DFT results

ordered ZnS0.6Se0.4 [R3m]
functional: LDA
volume: 20 Å³/atom